First-principles data

InPd$_6$Te (space group P4/mmm, tetragonal), -1% uniaxial strain along [110]
functional: SevenNet-l3i5 (machine-learned potential)
V/N: 16.8 Å^3/atom

HfZr$_2$In (space group P4/mmm, tetragonal)
functional: PET-OMat-S (machine-learned potential)
lowest zone-center optical phonon frequency (negative if imaginary): 116.0 cm-1

CaSnO$_2$ (space group Pmmn, orthorhombic)
functional: mBEEF
reciprocal of the direction-averaged inverse hole effective mass: 0.764 m_0
median energy of optical transitions: 1.287 eV

CdPb$_4$S$_5$ (space group I4/mmm, tetragonal)
functional: mBJ
average electron effective mass: 0.31 m_0

HfGeO$_4$ (space group I-4m2, tetragonal)
functional: HSE06
remark: doubtful: it includes the strain energy of another functional's geometry
heat of formation: -2.64 eV atom⁻¹

Cr$_3$Ni (space group Cmmm, orthorhombic)
functional: HSE06
heat of formation: 0.91 eV atom⁻¹

Ca$_2$AgCuS$_2$F$_2$ (space group P-4m2, tetragonal), on the lattice of Sr2AgCuS2F2
functional: optB88-vdW
reciprocal of the direction-averaged inverse hole effective mass: 0.976 m_0

Rb$_2$MnF$_6$ (space group P6$_3$mc, hexagonal), spins alternating (0001) planes
functional: r2SCAN
magnetization M: 0.00 μ_B/atom

Cu$_4$InSn$_2$Sb (space group Pmm2, orthorhombic)
functional: PBEsol
lowest zone-center optical phonon frequency (negative if imaginary): 47.72 cm-1

Sc$_4$Ir$_2$Tl (space group R-3m, rhombohedral)
functional: vdW-DF-C09
N(E) within ~0.2 eV of E$_F$: 0.563 states/eV per atom

In$_2$AlAs$_3$ (space group I4/mmm, tetragonal)
functional: PET-MAD-S 1.6 (machine-learned potential)
C$_{44}$: 29.10 GPa
isotropic Poisson ratio (VRH): 0.272
isotropic aggregate V$_P$: 4.393 km s⁻¹
polycrystalline transverse sound velocity: 2.458 km s⁻¹
Debye temperature derived from elastic moduli: 293.2 K

Mn6Te5S (space group R3), +1.6% uniaxial strain along [11-20]
functional: PBEsol
V/N: 20.5 Å^3/atom